Computed values

Calculations on CoPt<sub>7</sub> in Fm-3m, cubic with DFT (PBEsol) yield an average volume per atom of 14.6 Å3/atom.
Calculations on Al<sub>3</sub>As<sub>4</sub>In<sub>2</sub>Sb in Imm2, orthorhombic with LAK yield an average volume per atom of 27.3 Å3/atom.
With r2SCAN meta-GGA, we obtain for BiBrCaSe<sub>2</sub> in C2/m, monoclinic an average volume per atom of 30.7 Å3/atom.
Calculations on Cd<sub>2</sub>STe in P4/mmm, tetragonal with DFT (PBEsol) yield an average volume per atom of 23.6 Å3/atom.
With r2SCAN meta-GGA, we obtain for Ni<sub>4</sub>Pt<sub>3</sub> in R3, rhombohedral an average volume per atom of 12.9 Å3/atom.
With r2SCAN+D4, we obtain for Ba<sub>2</sub>InO<sub>4</sub> in I4/mmm, tetragonal an average volume per atom of 16.8 Å3/atom.
With DFT (PBEsol), we obtain for SeSnTe in I2<sub>1</sub>2<sub>1</sub>2<sub>1</sub>, orthorhombic (remark: doubtful: it relaxed to a cell whose proportions differ from the given one's by over 8%) an average volume per atom of 33.6 Å3/atom.
Calculations on AuK<sub>3</sub>Na<sub>2</sub>O<sub>2</sub>Te in P-4m2, tetragonal ((001)-plane biaxial strain: +1%) with DFT-LDA yield an average volume per atom of 25.2 Å3/atom.